Calculated properties

We ran LC-ωPBE-D3(BJ)/SMD//B3LYP-D4 on the aqueous cleavage of the Sn-O bond of SnF3-OSn(OH)3 (a cluster model of SnO2) by HF2⁻ (3 further explicit waters, etchant at 1 mol/L, a path on which the metal first binds the new group) (remark: this method missed its lab check; the metal has fewer neighbors than in many solids, so may react far more easily than its film; the metal may hold too few waters; ωB97M-V's barriers on metals are below measured ones; forms with a further bridge, which can be much lower, were left out) and found that its overall free-energy barrier ΔG‡ (25 °C, largest climb from the reactants or any earlier minimum) is 86.3 kJ/mol and its log₁₀(k_TST/s⁻¹) per bond (25 °C, [etchant] = 1 M) is -2.3.

We ran ωB97M-V/C-PCM//B3LYP-D4 on the aqueous cleavage of the Si-O bond of SiH(GeH3)2-OH (a cluster model of SiGe) by HF with H3O⁺ (3 further explicit waters, etchant at 1 mol/L, its parts already together, associative path) (remark: this method missed its lab check) and found that its overall free-energy barrier ΔG‡ (25 °C, largest climb from the reactants or any earlier minimum) is 47.5 kJ/mol and its log₁₀(k_TST/s⁻¹) per bond (25 °C, [preassociated etchant] = 1 M) is 4.5.

When Si(SiH3)2(OH)-H + H2O (aqueous Si–H cleavage, H3PO4-assisted, Si cluster model) (3 added explicit waters, c(etchant) = 1 mol/L, direct no-adduct path instead of the lowest path located) is calculated with r2SCAN-D4/SMD//B3LYP-D4 (remark: this method missed its lab check), the overall free-energy barrier ΔG‡ (25 °C, largest climb from the reactants or any earlier minimum) is 93.5 kJ/mol.

We ran LC-ωPBE-D3(BJ)/SMD//B3LYP-D4 on the aqueous cleavage of the Si-O bond of Si(CH3)(OH)2-OSiH3 (a cluster model of a low-k organosilicate) by water (helped by acetic acid) (3 additional explicit water molecules, 1 M etchant, associative pathway, not the lowest path found) (remark: this method missed its lab check) and found that its overall free-energy barrier ΔG‡ (25 °C, largest climb from the reactants or any earlier minimum) is 94.8 kJ/mol.

We ran ωB97M-V/C-PCM//B3LYP-D4 on H3PO4-mediated W–O bond scission in the WO3 model cluster WO2(OH)-OWO2OH in water (6 extra explicit H2O, [etchant] = 1 M, incoming ligand coordinates to the metal first) (remark: this method missed its lab check; the vibrations don't confirm a saddle; the metal has fewer neighbors than in many solids, so may react far more easily than its film; the metal may hold too few waters; ωB97M-V's barriers on metals are below measured ones; forms with a further bridge, which can be much lower, were left out) and found that its overall free-energy barrier ΔG‡ (25 °C, largest climb from the reactants or any earlier minimum) is 65.1 kJ/mol and its log₁₀(k_TST/s⁻¹) per bond (25 °C, [etchant] = 1 M) is 1.4.

When OH⁻ attack on Si(OH)3-F in water leading to Si–F cleavage (6 additional explicit water molecules, 1 M etchant, associative pathway, not the lowest path found) is calculated with ωB97M-V/SMD//B3LYP-D4 (remark: this method missed its lab check), the overall free-energy barrier ΔG‡ (25 °C, largest climb from the reactants or any earlier minimum) is 61.4 kJ/mol.

We ran r2SCAN-D4/SMD//B3LYP-D4 on F⁻-induced Si-O bond rupture with NH4⁺ present in the Si(OSiH3)2(OH)-OH cluster model of SiO2 in aqueous media (reactants plus 3 explicit H2O, preformed etchant complex conc. 1 M, associative mechanism) (remark: this method missed its lab check) and found that its overall free-energy barrier ΔG‡ (25 °C, largest climb from the reactants or any earlier minimum) is 54.8 kJ/mol and its log₁₀(k_TST/s⁻¹) per bond (25 °C, [preassociated etchant] = 1 M) is 3.2.

We ran r2SCAN-D4/SMD//B3LYP-D4 on the aqueous cleavage of the Ti-O bond of Ti(OH)F2-OTi(OH)3 (a cluster model of TiO2) by HCl (3 further explicit waters, etchant at 1 mol/L, its parts already together, an alternative to the lowest path found, a path on which the metal first binds the new group) (remark: this method missed its lab check; the metal has fewer neighbors than in many solids, so may react far more easily than its film; the metal may hold too few waters; ωB97M-V's barriers on metals are below measured ones; forms with a further bridge, which can be much lower, were left out) and found that its overall free-energy barrier ΔG‡ (25 °C, largest climb from the reactants or any earlier minimum) is 61.5 kJ/mol.